DFT results

gaseous WCl5(OSiMe3)⁺, doublet, cation of: pentachloro(trimethylsiloxo)tungsten by ωB97X-D3(BJ) (remark: the ion is at best metastable) => W partial atomic charge (Hirshfeld) 0.66 e, least positive Hirshfeld partial charge among the chlorine atoms -0.03 e, Hirshfeld charge of the most positive chlorine atom 0.06 e, Hirshfeld charge on the trimethylsiloxide ligand 0.26 e, unpaired spin population on tungsten from Hirshfeld analysis 0.01, least positive Hirshfeld spin population of any chlorine atom 0.00